Calculated properties

We ran N12 on Au7Cd3 (C2/m) and found that its cell volume per atom is 18 Å^3/atom.
We ran DD-r2SCANH on Sn substituting for Si in ilmenite-type ZnSiO3 (R-3) (12.5% Sn) and found that its theoretical largest E_g near the Fermi energy is 6.862 eV and its theoretical occupied-unoccupied gap is 6.862 eV.
When NiSbAs (Pmn21) is calculated with PBEsol+DMFT, the maximum dynamically screened moment of a d shell in the paramagnetic state is 0.046 Bohr magnetons and the largest instantaneous d-shell magnetic moment is 1.003 Bohr magnetons.
When Mn4Co8Sn3Pb (Pm-3m) is calculated with DFT (PBEsol), the mixing energy relative to MnCo2Sn and MnCo2Pb in the Fm-3m structure is 0.928 meV atom⁻¹.
We ran HISS on the (110) surface of NpO2 (Fm-3m) (9.4 Å film) (remark: doubtful: it includes the strain energy of another functional's geometry) and found that its surface formation energy is 1.5 J m⁻².
When PdAu2Cu2Zn2 (C2/m) is calculated with DFT (PBEsol), the ΔH_f is -0.2 eV per atom.
When Na at the Sn position (Na_Sn) in niggliite (PtSn) (substituted fraction x = 1/16) is calculated with DFT (PBEsol), the substitutional energy is 1.2 eV.
When Mo at the Cu position (Mo_Cu) in infinite-layer CaCuO2 (substituted fraction x = 1/8) is calculated with r2SCAN meta-GGA, the a-axis lattice constant is 3.890 Å, the lattice parameter c is 3.164 Å, the average nearest-neighbor distance at the 4-coordinate dopant site is 1.877 Å and the relative change in volume per atom is 2.951 %.
We ran HSE06 hybrid DFT on As substituting for Bi in BiNiF6 (R-3) (1 in 4) (remark: doubtful: it relaxed to a cell whose proportions differ from the given one's by over 8%) and found that its DOS near E_F (about ±0.4 eV) is 0.051 states/eV per atom, its near-E_F spin polarization is 98.76 %, its total magnetic moment per cell is 6 Bohr magnetons and its maximum atom-resolved spin moment is 1.709 Bohr magnetons.
When Ag5Sn (R32) is calculated with AM05 (remark: doubtful: it includes the strain energy of another functional's geometry), the ΔH_f is 0.0 eV per atom.
When Bi at the Mg position (Bi_Mg) in Rb3MgH5 (I4/mcm) (substituted fraction x = 1/4) is calculated with WC (remark: doubtful: it includes the strain energy of another functional's geometry), the substitutional energy is 2.7 eV.
We ran DFT-LDA on Sb at the Ta position (Sb_Ta) in a sheet of TaSe2 (substituted fraction x = 1/12) (remark: doubtful: it includes the strain energy of another functional's geometry) and found that its substitutional energy is 2.9 eV.
When ZrNi2Si2 (I4/mmm) is calculated with vdW-DF, the DOS near E_F (about ±0.4 eV) is 0.613 states/eV per atom.
When Pt at the Au position (Pt_Au) in NiAs-type AuSn (substituted fraction x = 1/16) is calculated with HSE06 hybrid DFT, the DOS near E_F (about ±0.4 eV) is 0.291 states/eV per atom.
We ran HSE06 hybrid DFT on La5Ga2 (Ibam) (remark: doubtful: it includes the strain energy of another functional's geometry) and found that its ΔH_f is -0.4 eV per atom.
We ran PET-MAD-S 1.6 (machine-learned potential) on Y3Sc2 (C2/c) and found that its Voigt–Reuss–Hill shear modulus is 25.21 GPa, its Young's modulus (Voigt–Reuss–Hill average) is 62.67 GPa, its polycrystalline Poisson's ratio ν (Hill average) is 0.243, its longitudinal sound velocity v_l (polycrystalline) is 4.336 km/s, its transverse elastic wave velocity in the polycrystal is 2.527 km/s and its θ_D^el is 268.6 K.